[r2SCAN] Ca₂Pd₂Si (space group Fdd2, #43): unscreened intraband plasma energy = 2.04 eV, minimum unscreened plasma energy over polarizations = 1.25 eV, ħω of the lowest plasmon = 11.05 eV, −ε1/ε2 at 633 nm = 0.35, opaque-surface solar absorptance α_sol = 43 %, visible transmittance T_vis at a film thickness of 10 nm = 36 %
[r2SCAN] NiPdAs (space group Pnma, #62): unscreened intraband plasma energy = 4.37 eV, minimum unscreened plasma energy over polarizations = 4.14 eV, ħω of the lowest plasmon = 17.91 eV, −ε1/ε2 at 633 nm = 0.24, opaque-surface solar absorptance α_sol = 38 %, visible transmittance T_vis at a film thickness of 10 nm = 23 %